Crystal & Case & Functional & Remark & Result \\
\hline
oxygen interstitial near the interface between orthorhombic Hf0.5Zr0.5O2(100) and amorphous SiO2 & 5.6 Å into the orthorhombic Hf0.5Zr0.5O2 from interface 2, bonded to 2 Hf + 1 O at charge 0, bonded to 2 Hf + 1 Zr at charge -2 & HSE06 & one site in one model; a metastable level; this method missed its lab check & trap energy above the o-Hf0.5Zr0.5O2 valence band maximum, 0/-1 transition 2.88 eV; (0/-1) transition level below the conduction band minimum of orthorhombic Hf0.5Zr0.5O2 2.69 eV; Et − Ev (0/-1), a-SiO2 3.25 eV; trap level (0/-1) below EC of a-SiO2 4.22 eV; trap energy above the o-Hf0.5Zr0.5O2 valence band maximum, -1/-2 transition 1.76 eV; (-1/-2) transition level below the conduction band minimum of orthorhombic Hf0.5Zr0.5O2 3.81 eV \\
O vacancy near the o-Hf0.5Zr0.5O2(100)/a-Al2O3 interface & distance from interface 2 into o-Hf0.5Zr0.5O2: 2.1 Å, site bonded to 1 hafnium and 2 zirconium atoms & r²SCAN & one site in one model; the same calculation in HSE06 missed its lab check & trap energy above the o-Hf0.5Zr0.5O2 valence band maximum, +2/+1 transition 2.72 eV; trap energy above the o-Hf0.5Zr0.5O2 valence band maximum, +1/0 transition 3.19 eV; trap energy above the o-Hf0.5Zr0.5O2 valence band maximum, 0/-2 transition 4.27 eV \\